r²SCAN predicts that Ir2RhAl3 in Cmmm (remark: without LO-TO splitting) has an ω<sub>max</sub>(Γ) of 367 cm⁻¹.
r²SCAN gives orthorhombic HfNb<sub>5</sub>Pd<sub>2</sub> in Immm, #71 a lowest Γ-point phonon frequency excluding acoustic modes (imaginary reported as negative) of 64.93 cm⁻¹.